Calculated properties

At the harmonic transition-state theory on optB88-vdW//rev-vdW-DF2 level, CH$_{3}$CH(CH$_{3}$)OH* dissociation to CH$_{3}$C(CH$_{3}$)OH* and H* on the Ir(111) surface at a Cp precoverage of 1.9 nm⁻² (in-plane cell area 1.61 nm²) (remark: the same calculation in rev-vdW-DF2 missed its lab check on clean surfaces' barriers; the layer has a lower arrangement that the search missed; any barrier to entering the layer is left out; may be too fast, as any rise to the separated fragments isn't counted) shows a log10(reaction probability per collision from the gas) at 300 °C, site blocking by the layer ignored of -3.8.

At the LDA on r²SCAN+rVV10 geometries level, a free-standing (001) film of 6 cation layers cut from polar orthorhombic (Pca21) HfO2 (polar axis c, 1×2 cell, with 2 × (OH⁻ added on the positive face and H⁺ added on the negative face), doped with 1 Ca for Hf and 1 O vacancy per 52 Å² cell, dopants in the middle layers) (remark: not checked against measurements; includes a lasting rearrangement of the host; includes a rearrangement of a face) shows a doping energy per Ca atom, rock-salt CaO source and m-HfO$_{2}$ sink of -0.121 eV per Ca.

At the rev-vdW-DF2 level, a layer of atomic O on the Ru/Si-terminated CsCl-type RuSi(110) surface (O at a coverage of 9.6 × 10¹⁸ atoms m⁻²) (remark: this method missed its lab check on pure metals; the layer reconstructs the surface, and other reconstructions may be lower; metastable, as a structure with another adatom moved lies lower) shows an integral adsorption energy per O atom relative to gaseous H$_{2}$O − H$_{2}$, negative if exothermic of -0.29 eV.

At the PW6B95-D3(BJ)//ωB97X-D3(BJ) level, the protolytic elimination of HCl from ZrClI$_{3}$ + HI to form ZrI$_{4}$ in the gas phase (remark: the same calculation in ωB97M-V missed its lab check on transition metals' reaction enthalpies) shows a ΔH$_{rxn}$ at 298 K of 8.9 kJ mol⁻¹.

At the r²SCAN on HSE06 geometries level, interstitial Mo in 4H-SiC in P63mc (4H polytype, charge +3, spin 3/2, about C3v symmetry) (remark: the ground state is unsure) shows a net spin magnetization summed over all C sites of 1.18 electrons, a net spin magnetization summed over all Mo sites of 1.46 electrons and a net spin magnetization summed over all Si sites of 0.36 electrons.

According to r²SCAN, an O atom (bonded to 1 Ga and 2 Zn; 3.77 Å from the defect) at an O vacancy holding one H (charge -1; as H on metal; the missing O was bonded to 1 Ga and 3 Zn; nearest metals Ga at 1.8 Å, Zn at 2.1 Å, Zn at 2.2 Å, Zn at 2.8 Å and Zn at 3.2 Å) in amorphous GaZnO_x (Ga/Zn = 1/2) (remark: such values missed their lab check; a learned potential made the glass; metals trap two of the electrons, and in HSE06 such forms are almost never as stable as charge +1; the sign means little, as η is near 1) has an oxygen-17 quadrupolar coupling C_Q of 4.65 MHz and an asymmetry η$_{Q}$ of the quadrupole coupling tensor of 0.95.

At the r²SCAN + T-matrix and Boltzmann transport level, a Ti interstitial defect in GaAs (charge state +1, 3 unpaired electrons, free-carrier scattering neglected) (remark: this method missed its lab check on dopants that give free carriers; the defect's scattering is probably a little low; leaves out scattering by the defect's spin or reorientation) shows a concentration of defects at which the phonon thermal conductivity at 300 K falls by 10% of 1.7e+19 cm⁻³ and a concentration of defects at which the phonon thermal conductivity at 300 K falls by 50% of 2.5e+20 cm⁻³.

At the r²SCAN molecular dynamics level, one impact of a neutral 15 eV Ar atom on clean Ge(100) (p(2×2), buckled dimers) (incident perpendicular to a 0 K slab, targeted 0.1 Å from the uppermost Ge atom, undeflected path passing 0.10 Å from a top Ge atom and 1.87 Å from one 1.6 Å below the top, at the instant of peak force on the projectile) (remark: one trajectory, not a mean) shows a force on the incident particle of 29.4 eV/Å, a distance between the projectile and the nearest Ge atom of 1.64 Å and an E$_{kin}$ of the projectile of 2.61 eV.

According to DD-PBE0 on HSE06 geometries, the complex formed by a substitutional O impurity at the P site and a Ga vacancy defect in GaP (charge -1, spin 1/2, about C1 symmetry, nucleus: Ga with 4 P at 2.36 to 2.41 Å, 5.58 Å from the atom with the most spin) (remark: the isotropic part lacks core polarization) has a ⁶⁹Ga isotropic hyperfine coupling of 41.0 MHz and an anisotropic part (A∥ − a$_{iso}$)/2 of the ⁶⁹Ga hyperfine interaction of 8.76 MHz.

At the r²SCAN level, anatase TiO$_{2}$:H (I41/amd) with H_O on 0.781% of O sites, 4.6×10²⁰ cm⁻³ (non-SOC calculation, ordered array of neutral impurities, host at its undoped r2SCAN lattice constants) (remark: the same calculation in HSE06 missed its lab check) shows a calculated bandgap shift of the undoped host with the same number of added electrons and a uniform compensating background of 0.021 eV, a Drude effective mass of the pure host with as many conduction electrons on a homogeneous positive background of 0.773 mₑ and an unscreened free-carrier plasma energy of the undoped crystal with as many electrons and a uniform neutralising background of 0.903 eV.

According to transition-state theory with Eckart tunneling on ωB97M-V//ωB97X-D3(BJ), the gas-phase ligand exchange NbBr5 + SiCl4 → NbBr4Cl + SiBrCl3 (remark: not checked against measurements) has a log10(k$_{∞}$/k$_{coll}$) at 100 °C of -19.2, a log10(k$_{∞}$/k$_{coll}$) at 200 °C of -16.4, a log10(k$_{∞}$/k$_{coll}$) at 300 °C of -14.5 and a log10(k$_{∞}$/k$_{coll}$) at 400 °C of -13.2.

At the rev-vdW-DF2//r²SCAN+rVV10 level, the etch step (*O)SiF3 + ClF3(g) → *OClF2 + SiF4(g) (ClF3 breaking the last Si-O back bond; once the site has reacted with 2 HF) on a-SiO$_{2}$ with 4.1 F atoms/nm² (Si site, reactant r(Si-F) = 1.56, 1.57, 1.57 Å and r(Si-O) = 1.60 Å, rupture of the 1.60 Å bond, A$_{cell}$ = 1.45 nm²) (remark: not checked against measurements; one patch of a glass that a learned potential made; one site of one small amorphous model; the surface is metastable, as it has a lower form) shows a reactant adsorption energy (negative if bound) of -0.46 eV, a reaction energy ΔE$_{r}$ (free reactants → free products) of 0.36 eV, a rxn energy (sep. reactants → sep. products, best site found) of -0.65 eV and a final-state energy relative to the separated reactants (products still adsorbed) of 0.04 eV.

At the PBEsol level, the (30-32) surface of Co in P63/mmc (unreconstructed, terrace ending in a close pair of planes, vicinal to (10-11), second lowest-energy edge termination in PBEsol, whose least coordinated atom is Co with 6 neighbours) (remark: not checked against measurements) shows a surface energy σ of 3.08 J/m^2. Experiment gives Co (Fm-3m) a mean surface energy of 2.282 J/m² (high temperature, near melting point).

According to r²SCAN, the complex formed by a substitutional F impurity at the O site and a substitutional La impurity at the Al site in sapphire (Al$_{2}$O$_{3}$) (charge +1, atom: Al with 5 O at 1.80 to 1.95 Å and 1 F at 2.00 Å, 2.0 Å from the defect) has a QTAIM atomic charge of Al in the ground state of 2.51 e and a Δq$_{Bader}$(Al) relative to the pristine bulk of 0.00 e.

At the rev-vdW-DF2//r²SCAN+rVV10 level, the reaction Zr* + 4 F* + HI(g) → Zr vacancy + ZrF3I(g) + HF(g) at a top Zr atom (originally bonded to 6 F) on glassy ZrF$_{4}$ (surface area of 1.39 nm² per cell) (remark: r2SCAN+rVV10 missed its lab check on which materials etch; one site of one small amorphous model) shows an overall reaction energy per removed atom of 2.76 eV.

According to RPBE, a substitutional N impurity at the S site in 2H-WS$_{2}$ in P6$_{3}$/mmc, hexagonal (2H polytype, at the measured lattice, charge 0, C3v symmetry, local vibrational mode: the 2nd highest of 3, 2-fold degenerate) has a vibrational frequency in the harmonic approximation of 582 cm⁻¹.